| Compound | Symmetry | System | Functional | Remark | Mass-weighted displacement ΔQ between the charge states (+1/0) [amu^½ Å] | Largest displacement of an atom between the charge states (+1/0) [Å] |
|---|---|---|---|---|---|---|
| polar orthorhombic HfO2 | Pca2_1 | substitutional Y on the Hf site, M_tot = 2 μ_B at q = +1, M_tot = 1 μ_B at q = 0 | DD-r2SCAN | the same atoms are lower as another defect | 3.24 | 0.15 |